DFT results

hexagonal WMo2ReS8 (space group P-6m2), +1.2% isotropic strain within the (0001) plane / PBE+D3(BJ) / volume 17 Å³/atom
cubic gallium antimonide (space group F-43m), in the unit cell of InSb / DFT (LDA) (remark: doubtful) / longitudinal speed of sound in a polycrystal 3.281 km/s / transverse speed of sound in a polycrystal 2.261 km/s / elastic Debye temperature 226.1 K; vs lab value: unstrained GaSb (zincblende, F-43m): Debye temperature 266 K (300 K)